Ni3Rb2O4 (R-3m, no. 166) | r²SCAN | formation energy -1.3 eV/atom
Ga6Fe4Mn2Ti (Immm, no. 71) | r²SCAN | formation energy -0.2 eV/atom
ScSmRb2Te4 (R-3m, no. 166) | GGA-PBEsol | formation energy -1.3 eV/atom
MnMg2H7 (P-42m, no. 111) | r²SCAN | formation energy -0.2 eV/atom
MgZnSeS (I212121) | r2SCANh | formation energy -1.3 eV/atom
Ba2RaCl6 (Immm, no. 71) | r2SCAN+rVV10 | formation energy -3.0 eV/atom
Pb3C2O6F2 (C2/m, no. 12) | r2SCAN+rVV10 | formation energy -1.8 eV/atom
PbHgPd (I4/mmm, no. 139) | r²SCAN | formation energy -0.2 eV/atom
V2CeO7 (Cmc21, no. 36) | r2SCAN+U | formation energy -2.7 eV/atom
Co3W2Ta2 (P6/mmm, no. 191) | r²SCAN | formation energy 0.0 eV/atom
TlKI2 (Cmm2, no. 35) | r²SCAN | formation energy -1.2 eV/atom
SrLaCu2O6 (P4/mmm) | r²SCAN | formation energy -1.9 eV/atom